DFT results

At the DFT-r2SCAN level, trigonal Cu7Si2 in P-3m1 (at 12 GPa) shows a volumetric strain of -6.171 %.
According to HSE06+D3(BJ), 4Hc-TaSe2 in P63mc (-0.5% biaxial strain in the (0001) plane) has a calculated bandgap energy of 0.00 eV. In the lab, unstrained TaSe2 (2H, P63/mmc) shows a band gap of 0 eV (a metal, no gap).
According to DFT-HSE06, Ni2In-type strontium dihydride has a formation enthalpy of -0.55 eV atom⁻¹. In experiments on SrH2 (distorted PbCl2 type, Pnma), the formation enthalpy is -42.3 kcal/mol.
According to vdW-DF2, orthorhombic PbCdTe2 in Amm2 has an electronic DOS in a window of about ±0.2 eV centered on the Fermi energy of 0.199 states/eV per atom.
According to CHGNet 0.3.0 (machine-learned potential), orthorhombic ordered W1.5Mo0.5Si in Fmm2 has an atomic volume of 14.7 Å^3/atom.
According to WC, rhombohedral ordered In0.6Al0.4P in R-3m has an atomic volume of 19.0 Å^3/atom.
According to r2SCAN+D3(BJ), monoclinic ScSeF in C2/m has a bulk modulus B0 of 79 GPa.
According to EAM (force field), MgCu2-type ZrFe2 (-1.5% biaxial strain in the (001) plane) has a strain energy Es of 6.685 meV per atom and an average in-plane stress (σxx + σyy)/2 (tensile > 0) of -5.256 GPa.
At the r2SCAN-L level, MoRu3Si2 in P4/mmm shows an atomic volume of 13.3 Å^3/atom.
At the DFT (LDA) level, trigonal InGa5P2Sb4 in P3m1 (at 1 GPa) shows a calculated bandgap energy of 0.00 eV.
At the SevenNet-0 (machine-learned potential) level, tetragonal Li3MgMo2Pd18 in I4mm shows a bulk modulus B0 of 133 GPa.
At the rev-vdW-DF2 level, Ga4Al4TeSe7 in P3m1 (+1.5% biaxial strain in the (0001) plane, other dimensions held) shows a hole effective mass mh* harmonically averaged over directions of 0.284 m0, a strain energy Es of 3.676 meV per atom and an average in-plane stress (σxx + σyy)/2 (tensile > 0) of 1.560 GPa.
At the PET-OMat-S (machine-learned potential) level, tetragonal Ni8Ga in I4/mmm shows a frequency of the lowest Γ-point optical mode (negative values denote imaginary frequencies) of 161.4 1/cm.
According to DFT (LDA), tetragonal Mg4CoCu3 in P4/mmm has a magnetic moment of 0.10 μB per atom.
At the M06 level, tetragonal Al2SSe2 in I41md (at 4 GPa) shows a calculated bandgap energy of 3.99 eV.
According to MS0, rhombohedral GaCoF6 in R-3 (at 10 GPa) has a calculated bandgap energy of 0.00 eV.
At the DFT (LDA) level, tetragonal NaAlSiTe4 in I-4 shows an electron effective mass m* of 2.30 m0.
According to PET-OMat-S (machine-learned potential), SnGe4Si7 in Cm (-1% biaxial strain in the (010) plane) has a strain energy Es of 2.318 meV per atom and an average in-plane stress (σxx + σyy)/2 (tensile > 0) of -1.647 GPa.
At the DFT (LDA) level, trigonal Re2SSeTe2 in P3m1 (on the lattice of W2SSeTe2) shows an electronic DOS in a window of about ±0.2 eV centered on the Fermi energy of 0.866 states/eV per atom.
At the DFT-HSE06 level, tetragonal Ni5InP in P4/mmm shows an atomic volume of 12.1 Å^3/atom.
At the PBEsol+D3(BJ) level, MgHg4Zn3Te8 in P3m1 shows a calculated bandgap energy of 0.31 eV.
At the DFT-PBEsol level, monoclinic Fe3Ni7 in C2/m shows a formation enthalpy of -0.06 eV atom⁻¹.
At the DFT-r2SCAN level, rhombohedral Ti2ScN in R-3m shows a mass per unit volume of 4.273 g/cm^3, an average nearest-neighbor distance of 2.333 Å, a cell parameter a of 3.037 Å, a c lattice constant of 22.57 Å and an average of the 12 shortest interatomic distances from the Sc site of 3.091 Å.
At the r2SCAN-L level, orthorhombic SiPtGe in Pnma (remark: doubtful: it includes the strain energy of another functional's geometry) shows a formation enthalpy of -0.18 eV atom⁻¹.
According to SCAN+rVV10, Ba3SeO6 in R-3 has an atomic volume of 15.7 Å^3/atom.
At the DFT-PBEsol level, rhombohedral Li4Co3IrTe8 in R-3m (remark: without LO-TO splitting) shows a highest phonon wavenumber at q = 0 (without LO–TO splitting) of 432 1/cm.
At the DFT-r2SCAN level, trigonal Co3Ru4Cu5 in P3m1 shows an electronic DOS in a window of about ±0.4 eV centered on the Fermi energy of 0.720 states/eV per atom, a spin polarisation in the vicinity of the Fermi level of -21.25 %, a Voigt–Reuss–Hill shear modulus of 96.56 GPa, an aggregate Young's modulus Y (VRH) of 250.8 GPa, an elastic tensor component C11 of 385.4 GPa and an elastic tensor component C12 of 156.0 GPa.
At the DFT-r2SCAN level, D022 NbNi3 (+2% uniaxial strain along [001], other dimensions held) shows an electronic DOS in a window of about ±0.2 eV centered on the Fermi energy of 0.402 states/eV per atom, a Fermi-surface average of vF of 4.159 10⁵ m/s, a strain energy Es of 4.462 meV per atom and a σ (uniaxial, tension positive) of 6.315 GPa.
At the DFT-PBEsol level, orthorhombic HfZr2VS8 in C222 shows a mass per unit volume of 4.329 g/cm^3, an average nearest-neighbor distance of 2.425 Å, a cell parameter a of 6.993 Å, a b lattice parameter of 10.48 Å, a c lattice constant of 6.998 Å and an average of the 6 shortest interatomic distances from the V site of 2.390 Å.
At the DFT-r2SCAN level, tetragonal TaWNb2Si4As4 in I4mm shows an electronic DOS in a window of about ±0.4 eV centered on the Fermi energy of 0.258 states/eV per atom, a Voigt–Reuss–Hill shear modulus of 115.2 GPa, an aggregate Young's modulus Y (VRH) of 281.8 GPa, an elastic tensor component C11 of 352.4 GPa, an elastic tensor component C12 of 58.88 GPa and an elastic tensor component C13 of 91.17 GPa.
At the DFT-r2SCAN level, monoclinic TiNbPd4 in C2/m (on the lattice of TiVPd4) shows a calculated bandgap energy of 0.00 eV.
At the DFT-r2SCAN level, tetragonal FeRu3 in I4/mmm (remark: not the ground state) shows an elastic tensor component C12 of 184.2 GPa, an elastic tensor component C13 of 233.1 GPa, an elastic tensor component C33 of 357.9 GPa, an elastic tensor component C44 of 181.1 GPa, a largest on-site spin moment of 2.832 μB and a polycrystalline Poisson's ratio ν (Hill average) of 0.298.